Crystal	Space group	Case	measured	Theory	Remark	Calculated VBM–CBM gap [eV]
rhombohedral Ni3Cu3Ge2	R3m, rhombohedral	P = 3 GPa	-	r2SCAN+rVV10	-	0.00
rhombohedral Sb2Se2Te	R-3m, rhombohedral	(0001) plane strained biaxially by +1%	-	HSE06@PBE	-	0.43
orthorhombic Nb2O5	Pmmn, orthorhombic	-	Nb2O5 (phase not stated): band gap = 3.4 eV (approximate)	r2SCANh	-	3.36
monoclinic ordered MnS0.5Te0.5	Pm, monoclinic	uniaxially strained by +0.75% along [100]	-	DFT-HSE06	-	1.20
tetragonal ordered Sn0.5Ge0.5O2	P-42_1m, tetragonal	-	-	DFT-HSE06	-	2.46
anti-Ruddlesden-Popper Ca4Sb2O	I4/mmm, tetragonal	-	-	HSE06@PBE	-	1.67
trigonal ordered MoS1.75Se0.25	P3m1, trigonal	(0001) in-plane biaxial strain of -1.5%, no out-of-plane cell relaxation	-	GFN1-xTB (tight binding)	doubtful: it relaxed to a cell whose proportions differ from the given one's by over 8%	0.68
PdAu3	Pm-3m	on the lattice of NiAu3	-	DFT-PBEsol	-	0.00
rhombohedral MgSnO3	R32, rhombohedral	-	MgSnO3 (phase not stated): optical gap = 3.38 eV (film, direct allowed, spray-deposited from 1:1 Mg:Sn solution, annealed at 500 C, Tauc plot)	HSEsol	-	3.90
wurtzite MgO	P63mc	+1.6% uniaxial strain along [0001]	unstrained MgO (Fm-3m): band gap = 7.7 eV (approximate)	DFT-r2SCAN	-	4.26
SnCdGe2N4	Cm	on the lattice of SnZnGe2N4	-	DFT-PBEsol	-	0.21
Mn2SSe	C2/m	+1.6% uniaxial strain along [001], other dimensions held	-	DFT-HSE06	-	2.34